Task: estimate the r²SCAN+U result for Ba₃IrMn₂O₉ [R-3m, no. 166].
Answer: shortest Mn–O distance 1.92 angstrom, shortest Ir–O distance 2.00 angstrom and shortest Ba–O distance 2.84 angstrom

Q: What does r²SCAN+rVV10 give for NbSe₄Ta [P-6m2, no. 187]?
A: The N(E_F) including spin-orbit coupling is 0.35 per eV per atom.